DFT results

Q: What does HSE06 give for a complex of a substitutional C impurity at the O site and a substitutional Sr impurity at the Zr site in m-ZrO₂ (energetically preferred configuration in each charge state) (remark: the supercell may bias an open shell's anisotropy; its two charges lie on unlike sites or axes; a charge isn't stable at this strain; not checked against measurements)?
A: The defect level E(0/-1) − E_v, (001) biaxial strain of +2% is 2.857 eV.

Task: estimate the HSE06 result for F on O's site next to Zr on Al's site in α-Al2O3 (space group R-3c) (in its lowest form at each charge) (remark: the spin is unsure; the supercell may bias an open shell's anisotropy; a charge isn't stable at this strain; not checked against measurements).
Answer: defect level E(+1/0) − E_v, (001) biaxial strain of +2% 6.450 eV